DFT results

* isolated neutral Co–Sr diatomic system, lowest electronic state found, relative to the separate atoms: scalar-relativistic CCSD(T) (remark: not checked against measurements) interatomic potential at 0.8 Å 299.4 eV, interatomic potential at 0.9 Å 172.8 eV, interatomic potential at 1 Å 103.1 eV, interatomic potential at 1.1 Å 62.79 eV, interatomic potential at 1.2 Å 38.46 eV, interatomic potential at 1.3 Å 23.38 eV